Calculated properties

1. gaseous YH2, name: yttrium dihydride: binary-encounter-Bethe (BEB) theory on G0W0 levels//ωB97X-D3(BJ) (remark: not checked against measurements) total electron-impact ionization cross section at 8 eV 0.544 Å², total electron-impact ionization cross section at 10 eV 1.23 Å², total electron-impact ionization cross section at 12 eV 2.46 Å², total electron-impact ionization cross section at 15 eV 3.99 Å², total electron-impact ionization cross section at 20 eV 5.61 Å², total electron-impact ionization cross section at 30 eV 6.95 Å²
2. monoclinic HfO₂, N_O-Ca_Hf complex, +1 charge state, total spin 1, O site with 3 bonds to Hf averaging 2.08 Å, approximate point group C1: r2SCAN on HSE06 geometries net spin on all the Ca atoms 0.02 electrons, net spin on all the Hf atoms 0.04 electrons, net spin on all the N atoms 1.30 electrons, net spin on all the O atoms 0.64 electrons
3. amorphous Ga-Zn-O with Ga:Zn = 5:1, Ga atom (bonded to 4 O; 3.97 Å from the defect) (the lower in coupling of 2 such) at an O vacancy (charge 0; the missing O was bonded to 3 Ga and 1 Zn; nearest metals Ga at 1.6 Å, Ga at 1.8 Å, Ga at 2.1 Å, Zn at 2.7 Å and Ga at 3.5 Å): DFT-r2SCAN (remark: such values missed their lab check; a learned potential made the glass) quadrupole coupling C_Q of ⁷¹Ga 21.3 MHz, field-gradient asymmetry η 0.71
4. parallel bilayer of GaSe-type AlSe on GaSe midway between AbbA BccB and AbbA CaaC stacking, stacking sequence read from the bottom up, capital letters denote anions, lattice-matched by strain: optB86b-vdW (remark: not checked against measurements; sensitive to the choice of valence shells) energy relative to AbbA BccB stacking 13.67 meV per unit cell, interlayer spacing between the facing atomic planes 3.362 Å
5. Ti₅Si₃ [P6₃/mcm, #193], vacancy-assisted In migration, substitutional on the Ti site, paired with a Ti vacancy, chemical potentials limited by the elemental phases or spontaneous vacancy formation, competing compounds neglected: DFT-r2SCAN (remark: this method missed its lab check; an upper bound; diffusion in real samples may be far faster) activation energy of diffusion with equilibrium vacancies (Ti-rich) 5.33 eV, activation energy of diffusion with equilibrium vacancies (Si-rich) 4.03 eV
6. α-Al2O3 [R-3c], C on O's site next to Y on Al's site, charge +3, spin 1/2, about C1 symmetry, nucleus: Al with 5 O at 1.83 to 1.99 Å and 1 C at 2.19 Å, 2.19 Å from the atom with the most spin: r2SCAN on HSE06 geometries quadrupole coupling eQVzz/h of ²⁷Al 5.25 MHz, net spin on the atom (in its Voronoi cell) 0.019 electrons
7. bare (110)-oriented copper surface, ordered monolayer of the amine C8H19N (R-NH2 → RNH2*, R = octyl): BEEF-vdW on rev-vdW-DF2 geometries (remark: not checked against measurements; a thicker slab binds a little more weakly; a small difference, which magnifies errors) reaction energy per added molecule (on going from 3.72 to 4.46 per nm², negative if favourable) -0.3 eV, reaction energy per added molecule (on going from 4.46 to 5.58 per nm², negative if favourable) -0.8 eV
8. 4H-SiC [P6₃mc, #186], Be_Si-B_C complex, 4H polytype, charge 0, spin 1/2, on the hexagonal site of Si and the quasi-cubic site of C, about Cs symmetry, nucleus: C with 1 Be at 1.82 Å and 3 Si at 1.86 to 1.88 Å, 3.19 Å from the atom with the most spin, mean of 2 alike: r2SCAN on HSE06 geometries (remark: this charge is never the stable one; probably depends on the cell's size) net spin on the atom (in its Voronoi cell) 0.067 electrons
9. Ruddlesden-Popper phase Sr₄Ti₃O₁₀ with 1 La-for-Sr and 1 Na-for-Sr substitutions per 2 formula units, lowest-energy configuration found, zero stress, SG P1, ideal RP axes a ≤ b, single-domain, 0 K, strain held fixed: DFT-PBEsol (remark: the same calculation in r2SCAN+rVV10 missed its lab check; the Ruddlesden-Popper cell can't hold tilts that may lower it; the cell is polar, so this may be a frozen ferroelectric's response) permittivity between fields of ±1 MV/cm (along a) 127, polarization induced by 1 MV/cm (along a, in the stiffer sense) 10.99 μC/cm², energy density stored at 1 MV/cm (along a, in the stiffer sense) 5.00 J/cm³, polarization induced by 1 MV/cm (along a, in the softer sense) 11.38 μC/cm², energy density stored at 1 MV/cm (along a, in the softer sense) 5.17 J/cm³
10. monoclinic Ga₂O₃, Ge_Ga-Ca_Ga complex, charge +1, spin 1/2, on the Ga site with 4 O at a mean 1.84 Å and the Ga site with 6 O at a mean 2.00 Å, about C1 symmetry, nucleus: Ga with 6 O at 1.93 to 2.07 Å, 2.07 Å from the atom with the most spin: DFT-HSE06 (remark: the isotropic part lacks core polarization) isotropic ⁶⁹Ga hyperfine coupling a -44.2 MHz, axial ⁶⁹Ga hyperfine coupling b (A∥ = a + 2b) -0.56 MHz
11. Rh(hfac)(CO)₂(ads) → Rh(CF₃C(O)CC(CF₃)O)(CO)₂(ads) + H(ads) on Rh(111) bearing 7.6 O atoms per square nanometre, 1.57 nm² cell, hfac: hexafluoroacetylacetonate: harmonic transition-state theory on r2SCAN+rVV10//rev-vdW-DF2 (remark: the same calculation in rev-vdW-DF2 missed its lab check on clean surfaces' barriers; the layer has a lower arrangement that the search missed; the barrier may be too high, as the path starts above the reactants' lowest state; the surface itself rearranges; the layer rearranges into a higher form than its reference, and a lower one may exist; the search may have missed a lower arrangement of the layer; the slab's lower magnetic state isn't used; may be too fast, as any rise to the separated fragments isn't counted) log10 of the reaction probability per collision from the gas (300 °C, if the layer doesn't block it) -4.9
12. gaseous MoCp2(NH2), name: amidobis(cyclopentadienyl)molybdenum: G0W0@ωB97X-D3(BJ)//ωB97X-D3(BJ) (remark: not checked against measurements) binding energy of occupied level 1 (counted from the highest, with levels of like energy grouped) 5.2 eV, binding energy of occupied level 2 (counted from the highest, with levels of like energy grouped) 5.7 eV, binding energy of occupied level 3 (counted from the highest, with levels of like energy grouped) 6.0 eV, binding energy of occupied level 4 (counted from the highest, with levels of like energy grouped) 7.9 eV, binding energy of occupied level 5 (counted from the highest, with levels of like energy grouped) 8.9 eV, binding energy of occupied level 6 (counted from the highest, with levels of like energy grouped) 9.0 eV